First-principles data

According to PBE, a sheet of Ge2S3Se (remark: doubtful) has an E_vac − E_VBM of 5.89 eV. At the PET-OMAD-S (machine-learned potential) level, Ga2AlSb3 (space group P3m1) (-1.6% biaxial strain in the (0001) plane) shows a strain energy per atom of 5.077 meV atom⁻¹ and an avg. in-plane stress (+ = tension) of -1.819 GPa.